Computed values

P substituting for Ru at the Σ5 (210)[001] symmetric tilt grain boundary in CsCl-type RuAl, one solute atom per 1.19 nm² by RPBE (remark: not checked against measurements) => min E$_{seg}$ vs. substitutional solute in bulk RuAl (E$_{seg}$ < 0: segregation favored) -2.53 eV